Computed values

- Sc7GaS5 (Cmcm): r2SCAN Sc 3d contribution to N(E_F) in states per eV per Sc atom 0.94, Ga 4s contribution to N(E_F) in states per eV per Ga atom 0.015, Ga 4p contribution to N(E_F) in states per eV per Ga atom 0.20, S 3p contribution to N(E_F) in states per eV per S atom 0.057
- W2MnB2 (P4/mbm): r2SCAN Drude plasma energy ħΩ_p 4.08 eV, root-mean-square Fermi velocity 4.60 ×10⁵ m/s, ρλ 15.3 ×10⁻¹⁶ Ω m², lowest plasma frequency ω_p 3.66 eV, ω_p,max 4.27 eV, ρλ product along the best axis 14.3 ×10⁻¹⁶ Ω m²
- RbV(HPO3)2 (Cmc2_1): r²SCAN+U magnetisation μ_0M 0.15 T
- Ca2Ni3O8 (C2/m): r²SCAN+U stiffness coefficient c11 221 GPa, stiffness coefficient c12 84.7 GPa, stiffness coefficient c13 108 GPa, stiffness coefficient c22 245 GPa, stiffness coefficient c23 113 GPa, stiffness coefficient c33 254 GPa
- AgTe2Se4 (P-1): r²SCAN+rVV10 zz component of the Ag electric-field-gradient tensor in its principal axis system -6.20 ×10²¹ V/m², electric field gradient asymmetry η at the silver nucleus 0.29
- LaFeSi2 (Pnma): r2SCAN heat of formation -0.5 eV per atom
- DyIrSi (Pnma): r2SCAN heat of formation -1.2 eV per atom
- YPdSb (P63mc), 121Sb Mössbauer spectrum: r2SCAN isomer shift at Sb nuclei (InSb standard) 2.02 mm/s, Sb Mössbauer quadrupole coupling constant e²qQ -2.91 mm/s, zz component of the Sb electric-field-gradient tensor in its principal axis system 6.64 ×10²¹ V/m², electric field gradient asymmetry η at the antimony nucleus 0.00